Simulation summary

At the LDA level, rutile TiO2 ((100) film at +2% biaxial strain, space group Pnn2, the ideal rutile cell's axes) (remark: not checked against measurements) shows a unit-cell dimension a of 4.437 angstrom, a unit cell parameter b of 4.643 angstrom, a cell length c of 2.977 angstrom and a cell volume per formula unit of 30.66 Å³.
At the harmonic transition-state theory on rev-vdW-DF2 level, loss of one I atom from adsorbed SiI2 to the surface, forming SiI* and I*, on Si-terminated CoSi2(111) (remark: this method missed its lab check on barriers) shows a log10 of the rate constant of the forward reaction in s⁻¹ at 200 °C of 10.9, a log10 of the rate constant of the forward reaction in s⁻¹ at 300 °C of 11.2, a log10 of the rate constant of the forward reaction in s⁻¹ at 400 °C of 11.4, a lg(k_rev/s⁻¹) at 300 °C, site-normalised, unit coverages of 7.7 and a base-10 logarithm of the reactive sticking coefficient at 300 °C of 0.0.
According to rev-vdW-DF2, BH(ads) on Rh(211) (1.07 nm² cell) has a mean formation energy per adsorbate at 0.9 per nm², against BH3(g) and H2(g) of -2.41 eV, a mean formation energy per adsorbate at 3.7 per nm², against BH3(g) and H2(g) of -2.30 eV, a mean formation energy per adsorbate at 5.6 per nm², against BH3(g) and H2(g) of -2.25 eV, a mean formation energy per adsorbate at 11.2 per nm², against BH3(g) and H2(g) of -2.04 eV, a mean formation energy per adsorbate at 16.9 per nm², against BH3(g) and H2(g) of -1.87 eV and a mean formation energy per adsorbate at 18.7 per nm², against BH3(g) and H2(g) of -1.79 eV.
According to rev-vdW-DF2, the reaction NbCp(CO)4* + H* → Nb(CO)4* + CpH* on Si-terminated NbSi2(10-12) (remark: this method puts whole depositions too far uphill; the surface itself rearranges) has a ΔE_rxn (species adsorbed separately) of -0.64 eV.
According to LAK on r2SCAN geometries, an O atom (bonded to 1 In and 3 Zn; 3.29 Å from the defect) at interstitial H (charge +1; as a hydroxyl; nearest metals Zn at 2.3 Å, Zn at 2.4 Å, In at 2.4 Å, Zn at 2.4 Å and In at 2.8 Å) in amorphous In-Zn-O with In:Zn = 1:2 (remark: such values missed their lab check; a learned potential made the glass) has a ¹⁷O C_Q of 3.12 MHz.
At the a collision-limit estimate on ωB97M(2)//PBE0-D3(BJ) level, the gas-phase reaction SiCl3(NH2) → SiCl2(NH2) + Cl (remark: not checked against measurements) shows an upper bound on log10(k∞/s⁻¹) at 200 °C of -34.3, an upper bound on log10(k∞/s⁻¹) at 300 °C of -25.3 and an upper bound on log10(k∞/s⁻¹) at 400 °C of -19.0.
At the ωB97X-D3(BJ) level, gaseous [LiCl]2 (name: lithium chloride dimer) shows a partial charge per Li atom (Hirshfeld) of 0.44 e and a partial charge per Cl atom (Hirshfeld) of -0.44 e.
According to ωB97X-D3(BJ), gaseous SiMe3(OiPr)⁺ (doublet, cation of: isopropoxytrimethylsilane) has a shortest Si–C bond length (central atom to ligand) of 1.835 angstrom, a longest centre–ligand distance r_max(Si–C) of 2.152 angstrom, a r(Si-O) of 1.603 angstrom, a narrowest C–Si–C angle of 102 deg, a θ_max(C–Si–C) of 120 deg and a C-Si-O bond angle (min.) of 95 deg.
According to transition-state theory on r2SCAN+rVV10, the reaction [C4H9S]* + Mo(cht)(CO)3 → [C4H9S]Mo(cht)(CO)2* + CO (Mo(cht)(CO)3 = tricarbonyl(cycloheptatriene)molybdenum) at a full inhibitor layer of butanethiol (bound by BuSH → C4H9S* + ½ H2; 5.6 per nm²) on bare (100) face of TiN (1.78 nm² cell, gas at 10 Pa) (remark: not checked against measurements; from a constrained structure, not a true saddle; its electronic state is in doubt; the final products' energy is unknown; the reference layer relaxed to a lower form; with estimated vibrations) has a log10 of net reaction events per site per second at 150 °C, disregarding competing reactions of -60.0, a log10 of net reaction events per site per second at 250 °C, disregarding competing reactions of -49.2 and a log10 of net reaction events per site per second at 350 °C, disregarding competing reactions of -41.8.
At the r2SCAN + Boltzmann transport with a constant relaxation time level, LaPtIn (P-62m) (r2SCAN structure) (remark: this method missed its lab check on Hall coefficients for a constant mean free path) shows a normal Hall coefficient at 295 K (low field along a, negative for n-type conduction) of 2.07 ×10⁻¹⁰ m³/C, a normal Hall coefficient at 295 K in a weak magnetic field parallel to c (negative for n-type conduction) of 10.1 ×10⁻¹⁰ m³/C and a 295 K ordinary Hall coeff. (low field, avg. over directions, − for electrons, + for holes) of 4.75 ×10⁻¹⁰ m³/C.
At the r2SCAN+rVV10 level, the etch step *GeF2 + HCl(g) → *GeF2-Cl + H (on 1 O) (HCl splitting its H-Cl bond) on fluorinated rutile GeO2(110), with 5.6 terminal F and 5.6 bridging F per nm² (at a site with one Ge that starts bonded to O at 1.84, O at 1.84, O at 1.86, O at 1.86, F at 1.92 and F at 1.92 Å, 1.07 nm² cell) (remark: not checked against measurements; sensitive to the slab's thickness) shows an E_ads of the reactant (negative if bound) of -0.28 eV.
At the r2SCAN ΔSCF level, a N interstitial defect paired with a N interstitial defect in monoclinic hafnia (P2_1/c) (charge 0, atom: Hf with 7 O at 2.09 to 2.26 Å and 2 N at 2.26 to 2.72 Å, 2.3 Å from the defect) (remark: such values missed their lab check, which had only other elements; the frozen core may make Hf's shifts 10 to 20% too large) shows a ΔEB(Hf 4f) relative to the perfect crystal of 0.32 eV, an initial-state contribution to the Hf 4f core-level shift relative to the perfect crystal of 0.40 eV and a final-state contribution to the Hf 4f core-level shift relative to the perfect crystal of -0.08 eV.
At the harmonic transition-state theory on optB88-vdW//rev-vdW-DF2 level, loss of one Cl atom from adsorbed SiHCl2 to the surface, forming SiHCl* and Cl*, on Si-terminated TaSi2(10-12) (remark: the same calculation in rev-vdW-DF2 missed its lab check on barriers) shows a log10 of the rate constant of the forward reaction in s⁻¹ at 200 °C of 9.0, a log10 of the rate constant of the forward reaction in s⁻¹ at 300 °C of 9.6, a log10 of the rate constant of the forward reaction in s⁻¹ at 400 °C of 10.0 and a lg(k_rev/s⁻¹) at 300 °C, site-normalised, unit coverages of 6.1.
At the optB88-vdW//rev-vdW-DF2 level, IrCl3 adsorbed on Si-terminated IrSi(011) (axes b < a < c) (remark: the same calculation in rev-vdW-DF2 missed its lab check on binding energies; a bond is so stretched that an adsorbate may be little more than its pieces; some starts fell apart, so it may be short-lived) shows a G_ads (harmonic), 10 Pa, 200 °C of -3.28 eV, a G_ads (harmonic), 10 Pa, 300 °C of -2.99 eV and a G_ads (harmonic), 10 Pa, 400 °C of -2.71 eV.
At the r2SCAN ΔSCF on HSE06 geometries level, an O atom (bonded to 1 Al at 1.81 Å, 1 Ga at 1.89 Å and 1 Zn at 1.95 Å; 3.0 Å from the defect's centre; 0.2 Å into the amorphous InGa3Zn2O8 from the interface) at interstitial H (charge +1; 0.7 Å into the amorphous InGa3Zn2O8 from the interface) in a stack of all-amorphous Al2O3-on-InGa3Zn2O8 stack (remark: atoms' shifts narrowly missed their lab check; one small model of the interface; includes a wider rearrangement of the stack) shows an O 1s binding energy shift relative to the average inside the defect-free amorphous InGa3Zn2O8 of 1.00 eV.
At the PBEsol level, the Au adatom on Au-terminated fluorite AuAl2(100) (ideal cut, lowest-energy termination) (remark: the same calculation in r2SCAN missed its lab check on pure metals' adatoms; its lowest form is Al vacancy plus Al adatom plus Au adatom; this ideal face wouldn't be stable in equilibrium) shows a migration energy Em of 1.12 eV and a migration barrier counted from the lowest metastable state on its path of 1.00 eV.
According to r2SCAN, O replacing As in CuAu-I ordered In0.5Ga0.5As (P-4m2) (In and Ga in alternate (001) planes (the real alloy is mostly random), charge +1, Cs symmetry, local vibrational mode: the 2nd highest of 2) has a harmonic ¹⁶O → ¹⁸O isotope shift for the defect O atom of -20.8 cm^-1.
According to HSE06 on r2SCAN geometries, an In atom (bonded to 4 O; 3.34 Å from the defect) at an O vacancy holding one H (charge +1; as H on metal; the missing O was bonded to 1 In, 1 Ga and 2 Zn; nearest metals Zn at 1.7 Å, Zn at 1.9 Å, Ga at 2.2 Å, In at 2.5 Å and Zn at 3.1 Å) in low-density a-InGaZnO4 model with ρ = 4.75 g·cm⁻³ (remark: such values missed their lab check, which had only other elements; a learned potential made the glass) has a C_Q (e²qQ/h) of ¹¹⁵In of -430 MHz.
At the r2SCAN-D4//ωB97X-D3(BJ) level, the gas-phase dissociation Ru(PhEt)(cod) → Ru(cod) + PhEt (PhEt: ethylbenzene, cod: 1,5-cyclooctadiene) (remark: not checked against measurements) shows a bond strength (BDE, 0 K) of 2.54 eV.
At the r2SCAN level, an O atom (bonded to 3 Ga; 3.01 Å from the defect) at interstitial H (charge -1; as a hydroxyl; nearest metals Ga at 2.6 Å, Ga at 2.6 Å, Ga at 2.8 Å, Ga at 2.8 Å and Ga at 2.9 Å) in Ga2O3 with an amorphous structure (remark: not checked against measurements; a learned potential made the glass; metals trap two of the electrons, and in HSE06 such forms are almost never as stable as charge +1; without the cell's charged background, about 0.2 eV higher per unit of positive charge; with the core hole its sign may differ) shows an initial-state O 1s core-level shift (CLS) from the mean O binding energy in the defect-free film of 0.69 eV and an initial-state O 1s core-level binding energy shift relative to the same atom in the defect-free structure of -0.03 eV.
According to PBEsol, interstitial Na in diamond cubic Si (Fd-3m) (charge +1) (remark: its small supercell probably lowers the symmetry) has a d_Na–Si (4 nearest Si) of 2.50 angstrom, a harmonic sodium–silicon stretch constant for the 4 closest silicon atoms of 4.5 eV/Å², a Na–Si distance (5th to 10th nearest Si atoms) of 2.77 angstrom and a k_stretch(Na–Si) for the 5th–10th nearest Si of 2.1 eV/Å².
According to LAK on r2SCAN geometries, an O atom (bonded to 4 In; 3.58 Å from the defect) at interstitial H (charge -1; as a hydroxyl; nearest metals Ga at 2.4 Å, Ga at 2.5 Å, In at 2.7 Å, Ga at 2.8 Å and In at 3.0 Å) in amorphous In-Ga-O with In:Ga = 3:1 (remark: such values missed their lab check; a learned potential made the glass; it may ionize in a larger cell; metals trap two of the electrons, and in HSE06 such forms are almost never as stable as charge +1; includes a lasting rearrangement of the glass; the sign means little, as η is near 1) has a ¹⁷O C_Q of -2.14 MHz.
At the RPBE + defect scattering theory level, Ru replacing Zr in Al3Zr (zirconium trialuminide) (I4/mmm) (D023 structure) (remark: not checked against measurements) shows a Δρ0,avg/c in the dilute limit of 62.7 μΩ cm per at.%.
According to RPBE, Si on the Al site at the (101)[010] symmetric tilt grain boundary in θ-CuAl2 (one solute atom per 0.92 nm²) (remark: not checked against measurements; a lower structure of the clean boundary exists) has a Rice-Wang ΔW_sep per solute, most favorable free-surface site on either side of the fracture (< 0 embrittling) of -0.30 eV.
According to r2SCAN on r2SCAN+rVV10 geometries, an O atom (in C2H8AlHfO3; bonded to H, Al and Hf) of the adsorbed product of the step Hf-O-H* + AlMe3 → Hf-O-AlMe2* + CH4 (earlier: HfCl4 binds at O-H and loses Cl as HCl, then H2O replaces the grafted group's Cl with OH, releasing HCl (three times)) on α-cristobalite SiO2(101) with 4.9 Q³ silanols/nm² (coverage 0.61 per nm²) (remark: the product may have lower forms) has an atoms-in-molecules (AIM) charge on O in the ground state of -1.38 e, a final-state Bader charge of O, including the core-hole charge of -0.99 e and a Bader electrons gained by the adsorbate upon core-hole creation (overestimates the charge transfer) of 0.15.
At the B3LYP-D4/C-PCM level, the intermediate in the aqueous cleavage of the Si-C bond of Si(OH)3-CH2SiH3 (a cluster model of SiC or SiCO) by acid hydrolysis with H3O⁺ (6 further explicit waters, etchant at 1 mol/L, direct path with no adduct; at this point: with the bond whole) shows a Si(central)–C(leaving) bond length of 2.103 angstrom.
According to r2SCAN+rVV10, the reaction Si-H* + MoOCl4 → Si-MoOCl3* + HCl on 4H-SiC(0001) with 1 ML of H (one atop each surface Si) (0.98 nm² cell) (remark: this method missed its lab check on barriers; a lower path may exist; a spin crossing wasn't calculated; on the hexagonally stacked one of this polytype's two terraces) has a TS energy relative to separated reactants of 2.23 eV.
According to RPBE on r2SCAN+rVV10 geometries, In adatom on a free-standing 1T-PtS2 monolayer with a nearest-neighbour S divacancy across the layer, one vacancy in the top and one in the bottom face (remark: not checked against measurements; the empty opening is metastable) has a permeation barrier across the sheet, referenced to the landing site of 1.91 eV.
According to ωB97M-V//ωB97X-D3(BJ), the gas-phase dissociation GeF4(SMe2)⁻ (in loosely held pieces) → GeF3(SMe2) + F⁻ (remark: not checked against measurements) has a ΔE_diss(0 K) of 3.04 eV.
At the r2SCAN+rVV10 level, a freestanding Hf0.5Zr0.5O2 membrane with (001) faces and 8 cation layers, derived from the monoclinic P21/c polymorph (Hf and Zr in alternate planes, in-plane lattice relaxed, with areas as cut, bare) (remark: not checked against measurements; the k-mesh can miss a band edge) shows an EA (bulk band edge, higher-vacuum-level surface) of 3.63 eV and an electron affinity E_vac − EC (bulk EC, lower of the two faces' vacuum levels) of 3.44 eV.
At the r2SCAN+rVV10 level, polar orthorhombic ZrO2 containing Ce on 6.25% of the cation sites in a planar arrangement, adjacent cation planes normal to the b axis being filled in turn (stress-free, Zr30Ce2O64 cell) shows an effective coordination number of Ce of 6.8, a mean interatomic distance from Ce to its bonded neighbors of 2.268 angstrom, an effective coordination number of Zr of 6.7, a mean interatomic distance from Zr to its bonded neighbors of 2.149 angstrom, an effective coordination number of O of 3.4 and a mean interatomic distance from O to its bonded neighbors of 2.153 angstrom.
At the LDA level, polar orthorhombic (Pca21) HfO2 with Pb on 3.12% of the cation sites and compensating vacancies on 1.56% of the O sites (stress-free, one quasi-random Hf31PbO63 cell) shows an average clamped static dielectric constant of 21.6, a long-axis (a) static dielectric constant, strain-clamped of 19.6, a b-axis static k value at fixed strain of 23.2 and a static k value along the polar c axis at fixed strain of 22.1.